Computed values

compound & space group & case & observed & functional & remark & specific surface energy [J/m²] \\
\hline
hexagonal FeTe & - & (10$\bar{1}$0) surface plane, 14.3 Å thick & - & CHGNet 0.3.0 (machine-learned potential) & - & 0.33 \\
hcp Ru & P63/mmc & (10-10) surface, 14.0 Å film & - & EAM (force field) & - & 2.93 \\
rhombohedral RhCo & R$\bar{3}$m, No. 166 & (10$\bar{1}$0) surface plane, 3.8 Å thick & - & MACE-MPA-0 (machine-learned potential) & - & 2.18 \\
L12 AuCu$_{3}$ & Pm$\bar{3}$m, No. 221 & (1 1 1) surface plane, 8.6 Å thick & - & DFT (PBEsol) & - & 1.39 \\
monoclinic RuCoSi$_{2}$ & P2$_{1}$, No. 4 & (0 0 1) surface plane, 9.1 Å thick & - & PET-OMat-S (machine-learned potential) & - & 1.94 \\
trigonal Ti$_{2}$C & R$\bar{3}$m, No. 166 & (11$\bar{2}$0) surface plane, 7.7 Å thick & - & DFT-LDA & - & 3.48 \\
orthorhombic Ga$_{3}$PAsSb & Imm2, No. 44 & (0 1 0) surface plane, 6.1 Å thick & - & DFT (PBEsol) & - & 0.69 \\
K2ClBr & R-3m & (11-20) surface, 4.5 Å film & - & PBE+D3(BJ) & doubtful: it includes the strain energy of another functional's geometry & 0.31 \\
monoclinic Cu$_{3}$Al & P2$_{1}$/m, No. 11 & (0 1 0) surface plane, 4.0 Å thick & - & PET-OMAD-S (machine-learned potential) & - & 1.79 \\
stishovite (SiO$_{2}$) & P4$_{2}$/mnm, No. 136 & (1 1 0) surface plane, 5.9 Å thick & SiO2 (amorphous): mean surface energy 0.26 J/m² (siloxane (Si-O-Si) surface) & SevenNet-0+D3(BJ) (machine-learned potential) & - & 1.39 \\
rhombohedral BaCu$_{2}$Ga & R$\bar{3}$m, No. 166 & (11$\bar{2}$0) surface plane, 4.3 Å thick & - & r2SCAN+D3(BJ) & doubtful: it includes the strain energy of another functional's geometry & 0.99 \\
SiC & P3m1 & (11-20) surface, 7.7 Å film & SiC (phase not stated): mean surface energy 2.8 J/m² (ceramic) & non-SCC DFTB (tight binding) & - & 2.45 \\